Task: estimate the r2SCAN+rVV10 result for monoclinic Rb3Np2ZrS6 in C2/m, #12.
Answer: mean atoms-in-molecules (AIM) charge on Rb 0.78 e, mean atoms-in-molecules (AIM) charge on Np 1.83 e, mean atoms-in-molecules (AIM) charge on Zr 2.02 e and mean atoms-in-molecules (AIM) charge on S -1.34 e

Task: estimate the r2SCAN meta-GGA result for tetragonal tantalum digermanide (TaGe2) in P4/nmm, #129.
Answer: mean atoms-in-molecules (AIM) charge on Ta 1.13 e and mean atoms-in-molecules (AIM) charge on Ge -0.57 e

Q: What does r2SCAN+U give for CrPaSiO6 in P-31c?
A: The mean atoms-in-molecules (AIM) charge on Cr is 1.94 e, the mean atoms-in-molecules (AIM) charge on Pa is 2.99 e, the mean atoms-in-molecules (AIM) charge on Si is 3.31 e and the mean atoms-in-molecules (AIM) charge on O is -1.37 e.

Task: estimate the r2SCAN+rVV10 result for monoclinic PbH3SBr3 in Cm, #8.
Answer: mean atoms-in-molecules (AIM) charge on Pb 1.21 e, mean atoms-in-molecules (AIM) charge on H 0.15 e, mean atoms-in-molecules (AIM) charge on S 0.20 e and mean atoms-in-molecules (AIM) charge on Br -0.62 e

Task: estimate the r2SCAN+rVV10 result for BaRhSb in P213.
Answer: mean atoms-in-molecules (AIM) charge on Ba 1.27 e, mean atoms-in-molecules (AIM) charge on Rh -0.96 e and mean atoms-in-molecules (AIM) charge on Sb -0.31 e

Q: What does r2SCAN+rVV10 give for monoclinic C10H8N6O4Tl2 in P2_1/c, #14?
A: The mean atoms-in-molecules (AIM) charge on Tl is 0.85 e, the mean atoms-in-molecules (AIM) charge on C is 0.76 e, the mean atoms-in-molecules (AIM) charge on O is -0.96 e, the mean atoms-in-molecules (AIM) charge on N is -1.01 e and the mean atoms-in-molecules (AIM) charge on H is 0.07 e.

Task: estimate the r2SCAN+rVV10 result for triclinic C14H13BrO4 in P-1, #2.
Answer: mean atoms-in-molecules (AIM) charge on C 0.28 e, mean atoms-in-molecules (AIM) charge on H 0.08 e, mean atoms-in-molecules (AIM) charge on O -1.19 e and mean atoms-in-molecules (AIM) charge on Br -0.09 e

Task: estimate the r2SCAN meta-GGA result for monoclinic Ag2SnSb in C2/m, #12.
Answer: mean atoms-in-molecules (AIM) charge on Ag -0.09 e, mean atoms-in-molecules (AIM) charge on Sn 0.29 e and mean atoms-in-molecules (AIM) charge on Sb -0.10 e

Task: estimate the r2SCAN meta-GGA result for MgAg2Al in P4/mmm.
Answer: mean atoms-in-molecules (AIM) charge on Mg 1.57 e, mean atoms-in-molecules (AIM) charge on Ag -1.35 e and mean atoms-in-molecules (AIM) charge on Al 1.13 e

Q: What does r2SCAN meta-GGA give for CaYMg2Au4 in R-3m?
A: The mean atoms-in-molecules (AIM) charge on Ca is 1.39 e, the mean atoms-in-molecules (AIM) charge on Y is 1.78 e, the mean atoms-in-molecules (AIM) charge on Mg is 1.55 e and the mean atoms-in-molecules (AIM) charge on Au is -1.57 e.

Q: What does r2SCAN meta-GGA give for La3Zn2In2 in C2/m?
A: The mean atoms-in-molecules (AIM) charge on La is 1.25 e, the mean atoms-in-molecules (AIM) charge on Zn is -0.77 e and the mean atoms-in-molecules (AIM) charge on In is -1.11 e.

Task: estimate the r2SCAN meta-GGA result for tetragonal Mo2CuGa5 in P-4m2, #115.
Answer: mean atoms-in-molecules (AIM) charge on Mo 0.18 e, mean atoms-in-molecules (AIM) charge on Cu -0.24 e and mean atoms-in-molecules (AIM) charge on Ga -0.02 e

Q: What does r2SCAN+rVV10 give for monoclinic Ca4PAt5 in C2/m, #12?
A: The mean atoms-in-molecules (AIM) charge on Ca is 1.47 e, the mean atoms-in-molecules (AIM) charge on P is -2.08 e and the mean atoms-in-molecules (AIM) charge on At is -0.76 e.

Q: What does r2SCAN meta-GGA give for tetragonal EuRuOsP2 in I-4m2, #119?
A: The mean atoms-in-molecules (AIM) charge on Eu is 1.42 e, the mean atoms-in-molecules (AIM) charge on Ru is -0.16 e, the mean atoms-in-molecules (AIM) charge on Os is -0.33 e and the mean atoms-in-molecules (AIM) charge on P is -0.47 e.

Q: What does r2SCAN+U give for triclinic Rb5Np2Cl12 in P-1, #2?
A: The mean atoms-in-molecules (AIM) charge on Rb is 0.88 e, the mean atoms-in-molecules (AIM) charge on Np is 2.29 e and the mean atoms-in-molecules (AIM) charge on Cl is -0.75 e.

Q: What does r2SCAN meta-GGA give for tetragonal Y3AuGa12 in P4/mmm, #123?
A: The mean atoms-in-molecules (AIM) charge on Y is 1.51 e, the mean atoms-in-molecules (AIM) charge on Au is -0.81 e and the mean atoms-in-molecules (AIM) charge on Ga is -0.31 e.